Calculated properties

According to r²SCAN, H_i near the a-Al2O3/a-InGaZnO4 interface (host a-Al2O3, depth from interface 2: 0.1 Å, bonded neighbors: 1 O at q = +1, 1 Ga at q = -1) (remark: one site in one model; one charge is only metastable; its depth differs with its charge; the same calculation in HSE06 missed its lab check) has an ε(+1/-1) − E_VBM, a-InGaZnO4 of 3.11 eV.
According to TASK, O vacancy with added N near the amorphous SiO2/amorphous InGaZnO4 interface (depth in a-SiO2 = 0.3 Å, relative to interface 1) (remark: one site in one model; a metastable level in HSE06; includes a wider rearrangement of the stack; the same calculation in HSE06 missed its lab check) has an ε(+3/+2) − E_VBM, a-InGaZnO4 of 1.36 eV, an ε(+2/+1) − E_VBM, a-InGaZnO4 of 0.71 eV, an ε(+1/0) − E_VBM, a-InGaZnO4 of 0.57 eV and an ε(0/-1) − E_VBM, a-InGaZnO4 of 1.35 eV.
At the r²SCAN level, an O vacancy with Mg in place of Hf beside it near the interface of amorphous HfO2 on amorphous InGaZnO4 (0.0 Å into the amorphous HfO2 from interface 1) (remark: one site in one model; one charge is only metastable; includes a wider rearrangement of the stack; the same calculation in HSE06 missed its lab check) shows an ε(0/-1) − E_VBM, a-InGaZnO4 of 4.25 eV, an ε(0/-2) − E_VBM, a-InGaZnO4 of 3.28 eV and an ε(-1/-2) − E_VBM, a-InGaZnO4 of 2.32 eV.